{"compound": "an O vacancy with added S near the interface of amorphous Al2O3 on amorphous InGaZnO4", "system": "0.7 Å into the amorphous InGaZnO4 from interface 2", "method": "DFT-r2SCAN", "remark": "one site in one model; a lower structure may be missing; includes a wider rearrangement of the stack; an unsure charge correction; not checked against measurements", "passivation reaction energy (negative if exothermic) exchanging atoms with orthorhombic S8 (Fermi level at mid-gap of amorphous InGaZnO4) [eV]": -0.39, "energy of the passivation reaction with H2S that releases H2 (negative = exothermic), EF at midgap of amorphous InGaZnO4 [eV]": -0.11}